Computed values

[RPBE at r²SCAN's lattice] baddeleyite (ZrO2), defect pair of carbon substituting for oxygen and carbon substituting for oxygen, charge 0, at a 4-fold site of O and a 3-fold site of O, C1 symmetry, local vibrational mode: the only one, mainly a stretch of C-C (remark: its lab check passed, but had no case like this): harmonic vibrational frequency = 1340 cm^-1
[LAK ΔSCF on r²SCAN geometries] InGaZnO4 in the amorphous state, Zn atom (neighbours O at 1.98, 2.00 and 2.00 Å; H at 1.66 Å; nearest metal Zn at 2.66 Å; 1.66 Å from the defect) at an O vacancy holding two H (charge +2; as one H on metal and a hydroxyl; the missing O was bonded to 1 Ga and 3 Zn; nearest metals Zn at 1.8 Å, Zn at 1.9 Å, Zn at 2.7 Å, Ga at 3.1 Å and In at 3.4 Å) (remark: not checked against measurements; a learned potential made the glass; without the cell's charged background, about 0.2 eV higher per unit of positive charge): Zn 2p XPS binding energy shift vs. the mean over Zn atoms in the defect-free film = 0.45 eV
[optB88-vdW//rev-vdW-DF2] COOH* on Co/Si-terminated CoSi2(110) (remark: the same calculation in rev-vdW-DF2 missed its lab check): E_form (ref. H2O(g), CH4(g), H2(g)) = 1.04 eV
[r²SCAN-D4//ωB97X-D3(BJ)] dissociative electron ionisation of isolated CF3CH2CH3 (products: CF3, C2H5⁺, 2 e⁻), parent molecule: 1,1,1-trifluoropropane: 0 K thermochemical threshold energy = 12.22 eV
[scalar-relativistic r²SCAN] Ti–Sb pair (neutral atoms, isolated), lowest state found, repulsive part of V(R), classical collision of moving Sb with stationary Ti, lab-frame projectile energy (remark: not checked against measurements): elastic stopping cross section at 354 eV = 671 eV Å², elastic stopping cross section at 1063 eV = 1220 eV Å², elastic stopping cross section at 3544 eV = 2080 eV Å², elastic stopping cross section at 10631 eV = 3200 eV Å²
[ωB97M-V//r²SCAN+rVV10] fluorinated (-111) facet of m-HfO2 carrying 18.3 F per square nanometre, ligand transfer F* + Zn(CH3)2 → CH3* + ZnF(CH3), which hands CH3 to a top Hf atom (originally bonded to 5 F and 3 O), in-plane supercell area: 1.31 nm2 (remark: not checked against measurements; the starting site has a lower form; the surface is metastable, as it has a lower form): E_ads before reaction (negative = bound) = -0.46 eV, ΔE_r from isolated reactants to desorbed products = 1.18 eV, ΔE from separated reactants to adsorbed products, prior to desorption = -0.33 eV, energy of the desorbed gaseous product relative to its adsorbed state = 1.52 eV
[rev-vdW-DF2] CH3CNHCH3* on Ni/Si-terminated NiSi(111) (remark: this method missed its lab check): E_form (ref. CH4(g), NH3(g), H2(g)) = 1.62 eV
[PBEsol at r²SCAN's lattice] zincite (ZnO), defect pair of sulfur substituting for oxygen and the hydrogen interstitial, charge +1, Cs symmetry, local vibrational mode: the 2nd highest of 4 found about its light atoms, a bend or wag of H across its bond to O (remark: further local modes may be missing): harmonic vibrational frequency = 863 cm^-1
[r²SCAN-D4//PBE0-D3(BJ)] the gas-phase reaction Co2(CO)8 → 2 Co(CO)4 (remark: not checked against measurements; the dimer is a loose pair): dissociation enthalpy ΔH at 298 K = 121.9 kJ mol⁻¹
[LC-ωPBE-D3(BJ)/SMD//B3LYP-D4] aqueous cleavage of the In-O bond of [In(OH)3-OSi(OH)3]⁻ (a cluster model of a silicate of In) by HF with H3O⁺, 3 extra explicit H2O, [preassociated etchant] = 1 M, via initial coordination of the entering group to the metal (remark: this method missed its lab check; the change with temperature is unreliable; the metal has fewer neighbors than in many solids, so may react far more easily than its film; the metal may hold too few waters; ωB97M-V's barriers on metals are below measured ones; forms with a further bridge, which can be much lower, were left out): log10 of the Eyring rate constant per bond (s⁻¹) at 80 °C and 1 M preassociated etchant = 8.0
[harmonic transition-state theory on rev-vdW-DF2] reaction Al(C2H5)(Cp)* → Al(C2H5)* + (Cp)* on Al/Co-terminated CoAl(110) (remark: this method missed its lab check on barriers): log10(k_f/s⁻¹) at 200 °C = 8.6, log10(k_f/s⁻¹) at 300 °C = 9.5, log10(k_f/s⁻¹) at 400 °C = 10.1, log10 of the reverse reaction rate per site in s⁻¹ at unit coverages and 300 °C = 10.1
[DFT (LDA)] rock-salt AlN co-doped with 4.17 at.% Li and 4.17 at.% V (cation basis), zero external stress, random alloy modelled by one Al44Li2V2N48 SQS (remark: the same calculation in r2SCAN+rVV10 missed its lab check): energy relative to the wurtzite-type (B4) structure = 139.0 meV per formula unit
[DFT (LDA)] wurtzite Al0.67Sc0.33N with Gd on 16.7% of the cation sites, stress-free, one quasi-random Al24Sc16Gd8N48 cell (remark: the same calculation in r2SCAN+rVV10 missed its lab check): ε_xx^∞ (x ⊥ c) = 6.04, ε_zz^∞ (z ∥ c) = 6.26
[r²SCAN+rVV10//rev-vdW-DF2] atomic N adsorbed on Ru/Si-terminated CsCl-type RuSi(110) (remark: the same calculation in rev-vdW-DF2 missed its lab check): formation energy relative to NH3(g) and H2(g) = 0.83 eV
[PBE0-D3(BJ)//ωB97X-D3(BJ)] gas-phase dissociative ionization e⁻ + SiMe2(SMe) → SiMe(SMe)⁺ + CH3 + 2 e⁻ (remark: not checked against measurements): 0 K thermochemical threshold energy = 10.06 eV
[rev-vdW-DF2//r²SCAN+rVV10] rearranged fluorine-terminated β-Ga2O3(010) slab (terminal and bridging F) after HF adsorption at 5.8 molecules nm⁻², removal of one surface atom as GaF3(g), in-plane supercell area: 1.37 nm2 (remark: not checked against measurements; a rebuilt layer, which a real surface needn't reach; an upper bound): E_rem, lowest value among the sites found, any ligands sourced from the surface = 2.41 eV